{"compound": "Tl₄InBr₃I₂", "space_group": "#12", "method": "hybrid DFT (HSE06)", "remark": "doubtful: it includes the strain energy of another functional's geometry", "ΔE_mix vs. C2/m Tl₅Br₃I₂ and C2/m In₅Br₃I₂ [meV per atom]": 0.471}